{"formula": "MgZn5S5Se", "sg": "Cm", "case": "neutral native sulfur interstitial, 36-atom supercell, elemental reference states", "xc": "HSE06", "defect formation energy [eV]": 2.2}
{"formula": "RbKSc2As2O(100) surface", "sg": "I4mm", "case": "film thickness 8.7 Å", "xc": "r2SCAN", "ionization potential [eV]": 1.9}
{"formula": "Mg2CdZn2O5", "sg": "C2", "case": "neutral O vacancy (next to 2 Mg and 2 Zn), 30-atom cell, from the pure elements", "xc": "PBEsol", "defect formation energy [eV]": 4.7}
{"formula": "Ba3LaO4(100) surface", "sg": "I4/mmm", "case": "film thickness 5.4 Å", "xc": "r2SCAN+D4", "work function [eV]": 2.6}
{"formula": "CaPdNiAl5", "sg": "Imm2", "xc": "r2SCAN", "density of states within about 0.2 eV of the Fermi level [states/eV per atom]": 0.317}
{"formula": "ScZr3Zn8", "sg": "P3m1", "case": "tantalum on the zirconium site (next to 12 Zn and 4 Zr), substituted fraction x = 1/9", "xc": "r2SCAN", "substitution energy [eV]": 0.7}
{"formula": "Sr8AuP5", "sg": "I-4", "case": "selenium on the phosphorus site (site 2 of 2), substituted fraction x = 1/10", "xc": "r2SCAN+D4", "net spin moment of the cell [μB]": 1, "largest spin moment on one atom [μB]": 0.127}
{"formula": "Zr2TaSiC4", "sg": "P3m1", "case": "(11-20) surface, 6.8 Å film", "xc": "r2SCAN", "mean distance to the nearest neighbour [Å]": 1.995, "distance between the film's outermost nuclei [Å]": 5.529, "shortest distance between two atoms [Å]": 1.811}
{"formula": "Ca6AgGa5", "sg": "Cmmm", "case": "neutral Ca interstitial, 36-atom cell, from the pure elements", "xc": "r2SCAN", "remark": "doubtful", "defect formation energy [eV]": 2.0}
{"formula": "Sc4Al3N7", "sg": "R3m", "xc": "SevenNet-0 (machine-learned potential)", "elastic constant C44 [GPa]": 112.6, "Poisson's ratio (Hill average)": 0.316}
{"formula": "NbCu2Ga", "sg": "P4/mmm", "xc": "BEEF-vdW", "density of states within about 0.4 eV of the Fermi level [states/eV per atom]": 0.537}
{"formula": "Fe(11-20) surface", "sg": "P6/mmm", "case": "film thickness 3.8 Å", "expt.": "Fe (Im-3m): work function 4.63 eV (approximate, surface-state dependent, photoelectric effect)", "xc": "PBEsol", "work function [eV]": 4.7}
{"formula": "In5Sn2Bi4", "sg": "P2/m", "case": "neutral indium vacancy (site 2 of 3), cell size N_atoms = 33", "xc": "r2SCAN", "remark": "doubtful", "density of states within about 0.4 eV of the Fermi level [states/eV per atom]": 0.455}
{"formula": "Ta5Nb2C7", "sg": "R-3m", "case": "boron on the carbon site (site 2 of 4), 14.3% B doping", "xc": "rMS-RPBEl", "density of states within about 0.4 eV of the Fermi level [states/eV per atom]": 0.320}
{"formula": "MoSi2-type Ti2Pd", "sg": "I4/mmm", "xc": "LAK", "density of states within about 0.4 eV of the Fermi level [states/eV per atom]": 0.662}
{"formula": "Co4Ni(110) surface", "sg": "I4/m", "case": "film thickness 11.6 Å", "xc": "vdW-DF-C09", "work function [eV]": 4.0}